DFT results

compound, symmetry, case, functional, remark, result
α-SnO, -, Mg_Sn, r²SCAN+rVV10, -, QTAIM charge of the Mg atom with the defect in the 0 charge state 1.73 e
the aqueous cleavage of the Si-Si bond of Si(SiH3)2(OH)-SiH3 (a cluster model of silicon) by water, -, "no further explicit waters, etchant at 1 mol/L, direct path with no adduct", DLPNO-CCSD(T)/CBS//B3LYP-D4 plus ωB97M-V/SMD solvation, this method missed its lab check, "Gibbs energy of the transition state relative to the separated reactants (Si-O forms, Si-Si breaks and H transfer, 25 °C) 161.0 kJ/mol; ΔGPC relative to isolated reactants (T = 25 °C) -64.6 kJ/mol"
parallel bilayer of WSi2N4 sliding from AbBcBbA BcCaCcB to AbBcBbA CaAbAaC stacking, -, "site letters run upward through the stack, cations lowercase and anions uppercase", DFT (LDA), the same calculation in r2SCAN+rVV10 missed its lab check, domain wall width w_shear (FK model) 8.01 nm
low-density amorphous structure of InGaZnO₄ at 5.53 grams per cubic centimetre, -, "In atom (bonded to 5 O at 2.05 to 2.29 Å), sample 5, generated by quenching, no defect introduced", HSE06 on r²SCAN geometries, "such values missed their lab check, which had only other elements; a learned potential made the glass", ¹¹⁵In quadrupolar coupling constant C_Q -263 MHz
Mo self-diffusion along the metastable form of the coincidence interface of Mo(110) with two sheets of graphene, -, "matched at 16:22 surface cells, rotated by 6.2°, graphene strained by -0.1% and -2.6%", rev-vdW-DF2, the same calculation in r2SCAN missed its lab check; an idealized interface; the clean interface may be only metastable, energy of formation of a Mo vacancy 0.65 eV; Mo self-interstitial formation energy 2.96 eV
cyclic CH₂CHCHCHCHCH adsorbed on Al-terminated Al₃Ti(110), -, -, rev-vdW-DF2, this method missed its lab check, ΔEf [CH₄(g)/H₂(g) reference] 6.04 eV
bare Ir(111), -, "C atom (in C6H18HfN3; bonded to 3 H and N; C-N 1.45 Å) of the adsorbed product of the step Hf(NMe2)4 → Hf(NMe2)3* + NMe2*, coverage 0.98 per nm²", PBEsol ΔSCF on r²SCAN+rVV10 geometries, not checked against measurements; the product may have lower forms; the hole is probably overscreened in this small cell, "C 1s CLS (reference: C bonded to 3 H and N in gaseous Hf(NMe2)4, adsorbate-free surface WF added) 0.25 eV"
gas-phase reaction GaCl2(SH) → GaCl2 + SH, -, -, a collision-limit estimate on CCSD(T)//PBE0-D3(BJ), not checked against measurements, upper-limit estimate of log10(k∞ / s⁻¹) at T = 200 °C -19.7; upper-limit estimate of log10(k∞ / s⁻¹) at T = 300 °C -13.2; upper-limit estimate of log10(k∞ / s⁻¹) at T = 400 °C -8.7
splitting of a free InFBr molecule into neutral InBr and F fragments, -, -, PBE0-D3(BJ)//ωB97X-D3(BJ), not checked against measurements, "bond strength (BDE, 0 K) 2.73 eV"
bare Cu(111), -, "bis(ethylcyclopentadienyl)ruthenium adsorbed on a full inhibitor layer of methanesulfonic acid (bound by MeSO3H → CH3SO3* + ½ H2; 5.4 per nm²), 1.48 nm² cell", transition-state theory on optB88-vdW//r²SCAN+rVV10, not checked against measurements; the reference layer relaxed to a lower form; with estimated vibrations, "activation energy of non-dissociative desorption at 250 °C (Arrhenius) 0.73 eV; 150 °C rate constant for desorption as the intact molecule, as log10(k/s⁻¹) 9.5; 250 °C rate constant for desorption as the intact molecule, as log10(k/s⁻¹) 11.2; 350 °C rate constant for desorption as the intact molecule, as log10(k/s⁻¹) 12.3"
"In-Ga-Zn oxide (amorphous, 1:2:1 metal atomic ratio)", -, "O atom (neighbours Zn at 1.86 Å (which has 3 O), Ga at 1.94 Å (6 O), Zn at 1.97 Å (4 O); 2.3 Å from the defect) at interstitial H (charge 0; as H on metal; nearest metals Zn at 1.7 Å, Zn at 2.6 Å, Ga at 2.9 Å, Ga at 3.2 Å and Zn at 3.3 Å)", HSE06 on r²SCAN geometries, a learned potential made the glass; the structure isn't a minimum in HSE06; this form is never the stable one in HSE06, ¹⁷O isotropic hyperfine coupling constant -50.0 MHz; smallest-magnitude principal component of the oxygen-17 hyperfine interaction -7.0 MHz; ¹⁷O hyperfine principal value (intermediate in magnitude) -8.0 MHz; largest-magnitude principal component of the oxygen-17 hyperfine interaction -133 MHz
monoclinic HfZrO₄, Pc, "Hᵢ–Sc_Hf pair, polar orthorhombic phase, Hf and Zr in alternate (001) planes, charge -2, C1 symmetry, local vibrational mode: the 2nd highest of 3", RPBE at r²SCAN's lattice, -, ν_harm 1312 cm^-1